First-principles data

formula & space group & system & experiment & theory & remark & result \\
\hline
GeSSe & P-3m1 & - & - & LDA & - & D(E) averaged from about 0.2 eV below to about 0.2 eV above EF 0.225 states/eV per atom \\
MnFeCo6 & P4/mmm & - & - & PBEsol & - & D(E) averaged from about 0.2 eV below to about 0.2 eV above EF 1.591 states/eV per atom; near-EF spin polarization 2.44 %; maximum local spin moment 2.472 μB \\
fluorite-type LuH2 & Fm-3m & -0.75% biaxial strain in the (110) plane & - & r²SCAN & - & D(E) averaged from about 0.2 eV below to about 0.2 eV above EF 0.180 states/eV per atom; average Fermi velocity 7.717 10⁵ m/s; strain energy 0.810 meV atom⁻¹; avg. in-plane stress (+ = tension) -1.698 GPa \\
MnFeCo3Ni3 & P4mm & +2% [110] uniaxial strain, lateral dimensions fixed & - & PBEsol & - & D(E) averaged from about 0.2 eV below to about 0.2 eV above EF 1.169 states/eV per atom; near-EF spin polarization -8.76 %; maximum local spin moment 2.667 μB; strain energy 4.382 meV atom⁻¹; σ_uniaxial (tensile > 0) 6.724 GPa \\
PbZn4Se5 & I4/mmm & at a pressure of 6 GPa & - & vdW-DF & - & D(E) averaged from about 0.2 eV below to about 0.2 eV above EF 0.147 states/eV per atom \\
Ti3MoSi3Ge & Pmm2 & - & - & r2SCAN+rVV10 & - & D(E) averaged from about 0.2 eV below to about 0.2 eV above EF 0.494 states/eV per atom \\
Ti4VN5 & R-3m & biaxially strained by +1.5% in the (11-20) plane & - & LDA & - & D(E) averaged from about 0.2 eV below to about 0.2 eV above EF 0.479 states/eV per atom \\
niobium phosphide & Fm-3m & - & - & PBE & - & D(E) averaged from about 0.2 eV below to about 0.2 eV above EF 0.731 states/eV per atom; average Fermi velocity 6.781 10⁵ m/s \\
face-centered cubic iridium & - & - & shear modulus = 208.88 GPa (A1 (fcc)), Young's modulus = 524 GPa (annealed), C11 = 600 GPa (fcc, 298 K, adiabatic), C12 = 249 GPa (fcc) & PBEsol & - & D(E) averaged from about 0.2 eV below to about 0.2 eV above EF 0.886 states/eV per atom; average Fermi velocity 8.032 10⁵ m/s; arithmetic mean of the Voigt and Reuss shear moduli 253.5 GPa; polycrystalline Young's modulus (Hill) 625.8 GPa; elastic constant C11 659.0 GPa; elastic constant C12 259.3 GPa \\
TiTa4VC4 & C2/m & - & - & LDA & - & D(E) averaged from about 0.2 eV below to about 0.2 eV above EF 0.256 states/eV per atom \\
HfSi3C2Ge2 & P3m1 & - & - & rSCAN & doubtful & D(E) averaged from about 0.2 eV below to about 0.2 eV above EF 0.094 states/eV per atom \\
InAl3C3 & P-6m2 & +1% strain applied along the [0001] axis & - & PW91 & - & D(E) averaged from about 0.2 eV below to about 0.2 eV above EF 0.267 states/eV per atom \\
CaGa4 & I4/mmm & - & - & LDA (VWN) & - & D(E) averaged from about 0.2 eV below to about 0.2 eV above EF 0.249 states/eV per atom \\
HfTaNb2C4 & C2/m & - & - & PBE & - & D(E) averaged from about 0.2 eV below to about 0.2 eV above EF 0.313 states/eV per atom \\
indium bismuthide & P63/mmc & - & - & PBEsol & - & D(E) averaged from about 0.2 eV below to about 0.2 eV above EF 0.586 states/eV per atom; average Fermi velocity 8.538 10⁵ m/s; E − E(P4/nmm) 83.59 meV atom⁻¹ \\
AgIn & P-3m1 & biaxially strained by +2% in the (0001) plane & - & AM05 & doubtful: the k-mesh, or the interpolation on it, may be too coarse & D(E) averaged from about 0.2 eV below to about 0.2 eV above EF 0.387 states/eV per atom; average Fermi velocity 8.968 10⁵ m/s \\
HfNbSeSTe2 & - & freestanding sheet, uniaxial ΔL/L0 = +2.4% along the in-plane direction orthogonal to a shortest lattice vector & - & LDA & doubtful & D(E) averaged from about 0.2 eV below to about 0.2 eV above EF 0.632 states/eV per atom \\
In2SbBr & P-6m2 & - & - & r2SCAN+rVV10 & - & D(E) averaged from about 0.2 eV below to about 0.2 eV above EF 0.401 states/eV per atom \\
ZrNbCN & Pmm2 & - & - & r²SCAN & - & D(E) averaged from about 0.2 eV below to about 0.2 eV above EF 0.695 states/eV per atom; average Fermi velocity 3.152 10⁵ m/s \\
Ca3BaO & Pm-3m & - & - & PBE & - & D(E) averaged from about 0.2 eV below to about 0.2 eV above EF 0.646 states/eV per atom \\
ZrTi4N5 & I4/m & - & - & SCAN & - & D(E) averaged from about 0.2 eV below to about 0.2 eV above EF 0.413 states/eV per atom \\
PtAl & R-3m & - & - & revPBE & - & D(E) averaged from about 0.2 eV below to about 0.2 eV above EF 0.267 states/eV per atom; average Fermi velocity 9.787 10⁵ m/s \\
Ni3Sn4 & C2/m & -0.5% uniaxial strain along [010] & - & LDA & - & D(E) averaged from about 0.2 eV below to about 0.2 eV above EF 0.448 states/eV per atom \\
ZrTi3Si2Ge2 & Pm & -0.5% biaxial strain in the (001) plane & - & PBEsol & - & D(E) averaged from about 0.2 eV below to about 0.2 eV above EF 0.371 states/eV per atom; strain energy 0.810 meV atom⁻¹; avg. in-plane stress (+ = tension) -1.280 GPa \\